Computed values

InGaZnO4 in a low-density amorphous state at 5.24 g/cm³, O atom (bonded to 2 In and 2 Zn; 3.93 Å from the defect) at an O vacancy holding one H (charge +1; as H on metal; the missing O was bonded to 1 In, 2 Ga and 1 Zn; nearest metals Ga at 2.0 Å, Ga at 2.0 Å, Zn at 2.1 Å, In at 2.4 Å and Zn at 3.7 Å)
functional: LAK on r2SCAN geometries
remark: such values missed their lab check; a learned potential made the glass; the structure isn't a minimum in HSE06
C_Q (e²qQ/h) of ¹⁷O: 2.21 MHz

amorphous oxide with a metal composition of In:Ga:Zn = 2:1:2, O atom (bonded to 2 Ga and 1 Zn at 1.86 to 1.99 Å), defect-free, quenched sample 1
functional: LAK on r2SCAN geometries
remark: such values missed their lab check; a learned potential made the glass; the sign means little, as η is near 1
C_Q (e²qQ/h) of ¹⁷O: 3.72 MHz

amorphous oxide with a metal composition of In:Ga:Zn = 5:1:3, O atom (bonded to 2 In and 2 Zn; 2.65 Å from the defect) at interstitial H (charge +1; as a hydroxyl; nearest metals Zn at 2.3 Å, In at 2.6 Å, In at 2.7 Å, In at 2.8 Å and In at 2.9 Å)
functional: HSE06 on r2SCAN geometries
remark: such values missed their lab check; a learned potential made the glass; the sign means little, as η is near 1
C_Q (e²qQ/h) of ¹⁷O: 2.82 MHz

amorphous oxide with a metal composition of In:Ga:Zn = 2:3:1, O atom (bonded to 2 In and 1 Ga at 1.84 to 2.10 Å), defect-free, quenched sample 2
functional: LAK on r2SCAN geometries
remark: such values missed their lab check; a learned potential made the glass
C_Q (e²qQ/h) of ¹⁷O: 4.50 MHz

amorphous In-Zn mixed oxide with a molar In-to-Zn ratio of 1:2, O atom (bonded to 2 In and 2 Zn; 3.58 Å from the defect) at an O vacancy holding one H (charge -1; as H on metal; the missing O was bonded to 1 In and 2 Zn; nearest metals Zn at 1.8 Å, Zn at 2.0 Å, In at 2.2 Å, In at 3.2 Å and Zn at 3.3 Å)
functional: HSE06 on r2SCAN geometries
remark: such values missed their lab check; a learned potential made the glass; it may ionize in a larger cell; metals trap two of the electrons, and in HSE06 such forms are almost never as stable as charge +1
C_Q (e²qQ/h) of ¹⁷O: 5.14 MHz

amorphous In-Ga-Zn oxide (In:Ga:Zn = 2:1:1), O atom (bonded to 2 In and 1 Zn at 2.06 to 2.18 Å), defect-free, quenched sample 2
functional: LAK on r2SCAN geometries
remark: such values missed their lab check; a learned potential made the glass
C_Q (e²qQ/h) of ¹⁷O: 2.00 MHz

amorphous oxide with a metal composition of In:Ga:Zn = 5:1:6, O atom (bonded to 4 In; 2.82 Å from the defect) at an O vacancy (charge +2; the missing O was bonded to 2 In and 1 Zn; nearest metals Zn at 2.1 Å, In at 2.4 Å, In at 2.4 Å, Zn at 3.0 Å and In at 3.3 Å)
functional: LAK on r2SCAN geometries
remark: such values missed their lab check; a learned potential made the glass; includes a lasting rearrangement of the glass
C_Q (e²qQ/h) of ¹⁷O: 0.97 MHz

amorphous oxide with a metal composition of In:Ga:Zn = 3:1:2, O atom (bonded to 1 Ga and 3 Zn; 3.15 Å from the defect) at interstitial H (charge -1; as a hydroxyl; nearest metals Ga at 2.5 Å, In at 2.8 Å, Zn at 2.8 Å, Zn at 3.2 Å and Ga at 3.3 Å)
functional: r2SCAN
remark: such values missed their lab check; a learned potential made the glass; it may ionize in a larger cell; metals trap two of the electrons, and in HSE06 such forms are almost never as stable as charge +1
C_Q (e²qQ/h) of ¹⁷O: -1.18 MHz
asymmetry ηQ of the quadrupole coupling tensor: 0.89